compound & space group & method & result \\
\hline
MoN₁₂ & R-3, rhombohedral & r²SCAN & average volume per atom 17.8 Å³ per atom \\
CrS₂ & I-42d, tetragonal & r²SCAN+rVV10 & volumetric mass density 2.92 g/cm3; energy above the lowest-energy combination of other phases 403 meV atom⁻¹; cohesive energy (E_coh) 3.78 eV/atom; D(EF) 0.40 per eV per atom \\